Simulation summary

crystal, symmetry, case, functional, remark, formation energy [eV]
trigonal AgAu₄Cu₂Sn₅, P3m1, "point defect V_Sn× (site 4 of 5), relative to the pure elements, supercell of 36 atoms", GGA-PBEsol, doubtful, 1.32
monoclinic AsIn₆P₄Sb, C2, "point defect V_P× (site 2 of 4), relative to the pure elements, supercell of 36 atoms", r²SCAN, -, 2.69
Ca2Pd3Sn2, R3m, "neutral Sn vacancy (11-fold site), 28-atom cell, from the pure elements", MS-PBEl, doubtful: it includes the strain energy of another functional's geometry, 1.39
ZnTiNb2O8, P2, "neutral O vacancy (site 2 of 4), 24-atom cell, from the pure elements", mBEEF, doubtful: it includes the strain energy of another functional's geometry, 5.65
trigonal AlIn₇N₈, P3m1, "point defect Oᵢ×, relative to the pure elements, supercell of 48 atoms", MACE-MPA-0 (machine-learned potential), -, -1.11
tetragonal Al₂Ga₂Yb, I4/mmm, "point defect V_Ga×, relative to the pure elements, supercell of 25 atoms", SOGGA, doubtful: it includes the strain energy of another functional's geometry, 0.99
tetragonal Bi₃In₁₂Sn, P4/mmm, "point defect V_In× (site 5 of 5), relative to the pure elements, supercell of 32 atoms", PET-OMat-S (machine-learned potential), -, 0.25
ZrTiCSe, P-6m2, "neutral N interstitial, 32-atom cell, from the pure elements", BLYP, doubtful: it includes the strain energy of another functional's geometry, 2.12
cubic Al₇Cr, Fm3̄m, "point defect Heᵢ×, in the aluminum-rich limit, using a cell of 32 atoms", MS1, doubtful: it includes the strain energy of another functional's geometry, 3.71
monoclinic CoMo₆Ti, C2/m, "point defect Ti_Mo× (next to 2 Co, 10 Mo and 2 Ti), relative to the pure elements, supercell of 24 atoms", r²SCAN, -, -0.51
Y2RhAl8, P4/mmm, "neutral Al vacancy (site 1 of 3), 33-atom cell, from the pure elements", HSE, doubtful: it includes the strain energy of another functional's geometry, 1.46
trigonal Mo₃NbSSe₇, P3m1, "point defect Cuᵢ×, relative to the pure elements, supercell of 36 atoms", r²SCAN, doubtful: it includes the strain energy of another functional's geometry, 0.42
CsKIn2I4, P2/m, "neutral K-on-In antisite (site 2 of 2), 32-atom cell, from the pure elements", r²SCAN, -, -2.46
orthorhombic AgSeTeY, Cmm2, "point defect Te_Se×, relative to the pure elements, supercell of 32 atoms", r²SCAN, -, 0.74
HfSSe₃Sn, -, "point defect V_Se× (site 2 of 3) in a sheet, relative to the pure elements, supercell of 24 atoms", HSE, -, 1.05
SnGe8Si3, Cm, "neutral Ge-on-Si antisite (next to 3 Ge and 1 Si), 24-atom cell, from the pure elements", r²SCAN+SOC, doubtful: it includes the strain energy of another functional's geometry, -0.02
Cd5ZnS3Se3, R3, "neutral Se vacancy (site 1 of 3), 24-atom cell, from the pure elements", PET-OMat-S (machine-learned potential), -, 2.54
tetragonal NbNi₂Si₂, I4/mmm, "point defect Nb_Si×, relative to the pure elements, supercell of 25 atoms", GGA-PBEsol, -, 3.80
trigonal Nb₂PtS₈Ti, P3m1, "point defect Sᵢ×, relative to the pure elements, supercell of 36 atoms", MACE-MPA-0 (machine-learned potential), doubtful: it includes the strain energy of another functional's geometry, 1.87
rhombohedral Pd₂Y₃, R3̄, "point defect Pdᵢ×, in the yttrium-rich limit, using a cell of 30 atoms", GGA-PBEsol, -, 0.73
Sc2Ru3In, Cmmm, "neutral In-on-Sc antisite, 24-atom cell, from the pure elements", PET-OMat-S (machine-learned potential), -, 1.22
tetragonal Bi₅PtSr₈, I4̄, "point defect Srᵢ×, relative to the pure elements, supercell of 28 atoms", HSE, doubtful: it includes the strain energy of another functional's geometry, -0.39
WSSe, Pm, "neutral W vacancy (next to 2 S and 4 Se), 24-atom cell, from the pure elements", rSCAN, doubtful: it includes the strain energy of another functional's geometry, 5.07
monoclinic Au₅Mg₂Pd₅, C2/m, "point defect V_Mg×, relative to the pure elements, supercell of 36 atoms", GGA-PBEsol, -, 3.02